Within r2SCAN, Pt₄Zn₃Ge₅ [No. 115] is found to have a width of the spectral range with hyperbolic behavior of 0.00 eV, a CIELAB chroma of 13, a CIELAB L* of 85, a colour coordinate a* of -2, a CIE b* of 13 and a smallest eigenvalue of the plasma frequency tensor of 4.29 eV.

Ir6GeP2 [I4/mmm] was studied in r2SCAN, where its width of the spectral range with hyperbolic behavior equals 0.00 eV, its CIELAB chroma equals 6, its CIELAB L* equals 69, its colour coordinate a* equals 5, its CIE b* equals -3 and its smallest eigenvalue of the plasma frequency tensor equals 7.36 eV.

Within r2SCAN, ThHg₆ [No. 123] is found to have a width of the spectral range with hyperbolic behavior of 0.00 eV, a CIELAB chroma of 8, a CIELAB L* of 79, a colour coordinate a* of 5, a CIE b* of 6 and a smallest eigenvalue of the plasma frequency tensor of 4.77 eV.

Within r2SCAN, Nb₂CSe₂ [No. 164] is found to have a width of the spectral range with hyperbolic behavior of 0.00 eV, a CIELAB chroma of 6, a CIELAB L* of 68, a colour coordinate a* of 4, a CIE b* of -4 and a smallest eigenvalue of the plasma frequency tensor of 0.88 eV.

CaPt₂Si₂ [No. 139] was studied in r2SCAN, where its width of the spectral range with hyperbolic behavior equals 0.00 eV, its CIELAB chroma equals 20, its CIELAB L* equals 80, its colour coordinate a* equals -1, its CIE b* equals 20 and its smallest eigenvalue of the plasma frequency tensor equals 4.92 eV.

Within r2SCAN, MoP₄ [No. 15] is found to have a width of the spectral range with hyperbolic behavior of 0.00 eV, a CIELAB chroma of 3, a CIELAB L* of 72, a colour coordinate a* of 1, a CIE b* of 2 and a solar absorptance of a flat surface of 56 %.

Within r2SCAN, BiThTe [No. 129] is found to have a width of the spectral range with hyperbolic behavior of 0.84 eV, a CIELAB chroma of 8, a CIELAB L* of 68, a colour coordinate a* of -1, a CIE b* of -8 and a smallest eigenvalue of the plasma frequency tensor of 1.31 eV.

Y₃Au₂ [No. 127] was studied in r2SCAN, where its width of the spectral range with hyperbolic behavior equals 0.00 eV, its CIELAB L* equals 83 and its smallest eigenvalue of the plasma frequency tensor equals 1.94 eV.

Within r2SCAN, BaGe4 [I4/mmm] is found to have a width of the spectral range with hyperbolic behavior of 0.00 eV, a CIELAB chroma of 1, a CIELAB L* of 79, a colour coordinate a* of 0.00, a CIE b* of -1 and a smallest eigenvalue of the plasma frequency tensor of 3.98 eV.

Within r2SCAN, Ba2Sr3Zn7 [P-62m] is found to have a width of the spectral range with hyperbolic behavior of 0.00 eV, a CIELAB chroma of 16, a CIELAB L* of 86, a colour coordinate a* of 0.00, a CIE b* of 16 and a smallest eigenvalue of the plasma frequency tensor of 1.50 eV.

Y₃GeC [No. 221] was studied in r2SCAN, where its width of the spectral range with hyperbolic behavior equals 0.00 eV, its CIELAB chroma equals 6, its CIELAB L* equals 72, its colour coordinate a* equals -1, its CIE b* equals 6 and its smallest eigenvalue of the plasma frequency tensor equals 3.44 eV.

ScHf₃Ni₂ [No. 42] was studied in r2SCAN, where its width of the spectral range with hyperbolic behavior equals 0.00 eV, its CIELAB chroma equals 4, its CIELAB L* equals 80, its colour coordinate a* equals 3, its CIE b* equals 3 and its smallest eigenvalue of the plasma frequency tensor equals 2.89 eV.